r2SCAN+D3(BJ) predicts that trigonal W₂Ta₂S₅Te₃ (space group #156) has a heat of formation of -0.70 eV per atom.
r²SCAN gives rhombohedral ordered CdSe₀.₈Te₀.₂ (space group #160) (+0.5% biaxial strain in the (11-20) plane) a strain energy per atom of 0.239 meV atom⁻¹ and an average in-plane stress (tensile positive) of 0.375 GPa.
r²SCAN gives TiW2Al6 (space group C222) (at 12 GPa) a density of states within about 0.2 eV of the Fermi energy of 0.709 states/eV per atom.
GGA-PBEsol predicts that tetragonal Sc₅GeTe₄ (space group #87) (+3% shear strain between [100] and [001]) has a density of states within about 0.2 eV of the Fermi energy of 0.614 states/eV per atom, a strain energy per atom of 1.760 meV atom⁻¹ and a shearing stress of 0.778 GPa.
PET-OMAD-S (machine-learned potential) gives Ag2CdMg3Ga2S8 (space group P1) (at 8 GPa) an atomic volume of 19.7 Å³ per atom.
GGA-PBEsol gives tetragonal Sr₂RhNiSi₂ (space group #115) an atomic volume of 22.6 Å³ per atom.
r²SCAN gives LaY3Hf4O14 (space group R-3m) (-0.5% biaxial strain in the (0001) plane) (remark: doubtful) a hole effective mass mh* harmonically averaged over directions of 0.780 mₑ.
LDA predicts that orthorhombic ordered TiBr₂.₅I₀.₅ (space group #38) (remark: doubtful: the gap is so narrow that the bands may be crossed or inverted) has a calculated smallest valence-to-conduction band gap at the same k-point of 0.105 eV.
GGA-PBEsol gives FeRhPd (space group P4/nmm) a cell parameter a of 2.683 Å, a unit-cell edge length c of 11.04 Å, a crystallographic density Dx of 11.09 g/cm³ and an average nearest-neighbor distance ⟨dNN⟩ of 2.589 Å.
PET-OMat-S (machine-learned potential) predicts that tetragonal CsZn₄Bi₃ (space group #123) has a heat of formation of -0.03 eV per atom.
WC+SOC gives hexagonal Ti₂S (space group #194) (on the lattice of Ti2Se) a calculated Eg of 0.00 eV. As measured, unstrained Ti2S (Pnnm) has a band gap of 0 eV (metallic, no gap).
DD-RSH-CAM predicts that orthorhombic Bi₃NbO₇ (space group #20) has a calculated Eg of 3.42 eV.
HSE06+D3(BJ) predicts that monoclinic C₃H₆S (space group #14) (at 3 GPa) has a calculated Eg of 2.69 eV.
GGA-PBEsol gives rhombohedral Hg₆Cu (space group #166) (remark: without LO-TO splitting) a highest-frequency Γ mode without LO–TO splitting of 129 cm-1.
r²SCAN gives monoclinic Sr₂IrAl₂ (space group #12) (on the lattice of Sr2IrGa2) an average nearest-neighbor distance ⟨dNN⟩ of 2.789 Å and a d_avg (Al site to first-shell neighbours) of 2.547 Å.
GGA-PBEsol gives tetragonal SnAs₂Se₂Te₂ (space group #119) an atomic volume of 26.2 Å³ per atom.